{"formula": "Ag1 Cd1 Cs1 Te2", "sg": "I-4m2", "case": "(100) slab, film thickness 9.1 Å", "xc": "N12-SX", "computed smallest direct gap [eV]": 1.895}
{"formula": "In1 N3 Sc2", "sg": "P4/nmm", "case": "(100) slab, film thickness 4.8 Å", "xc": "DFT-PBEsol", "remark": "doubtful", "work function [eV]": 3.98}
{"formula": "Co4 Pt5", "sg": "I4/mmm", "case": "gallium on the platinum site (GaPt) (next to 8 Co and 4 Pt), 1 out of 15", "xc": "DFT (r2SCAN)", "remark": "doubtful", "substitution energy [eV]": -0.85}
{"formula": "Ba3 Ni1 O5", "sg": "I4/mcm", "case": "sulfur on the oxygen site (SO) (next to 6 Ba), 1 out of 20", "xc": "vdW-DF2", "density of states within about 0.4 eV of the Fermi level [states/eV per atom]": 0.723, "spin polarisation near the Fermi level [%]": 36.79, "net spin moment of the cell [μB]": 8.08, "largest spin moment on one atom [μB]": 1.187}